First-principles data

Compound, Space group, System, Functional, Remark, Result
Sc2Y, "P6/mmm, hexagonal", -, HISS, -, density of states within about 0.2 eV of the Fermi level 1.240 states/eV per atom; mean Fermi velocity 2.801 10⁵ m/s
TaV3Ge2C2, "P3m1, trigonal", -, r2SCAN, -, formation energy -0.55 eV per atom
L12 Pt3Ni, "Pm-3m, cubic", -, EAM (force field), -, volume 13.9 Å³ per atom
Pd7Cu, "Fm-3m, cubic", -, HSE06, doubtful: it includes the strain energy of another functional's geometry, formation energy -0.06 eV per atom
Cs2BiOF5, I4mm, -, HSE06, doubtful: two programs disagree under PBEsol, lattice constant c 9.897 Å
MoAs, "P4/nmm, tetragonal", lattice fixed to that of MoSi, HSE06, without LO-TO splitting, highest zone-center phonon 322 cm⁻¹
ordered Mo0.25W0.75O2, "Pm-3m, cubic", -, SevenNet-l3i5 (machine-learned potential), -, shear modulus (Hill average) 53.87 GPa; Young's modulus (Hill average) 152.8 GPa; highest zone-centre vibration of the computed cell 642.9 cm⁻¹; Poisson's ratio (Hill average) 0.418; longitudinal speed of sound in a polycrystal 6.270 km/s; transverse speed of sound in a polycrystal 2.349 km/s
Sc2GeS, R-3m, -, PBEsol, -, elastic Debye temperature 389.5 K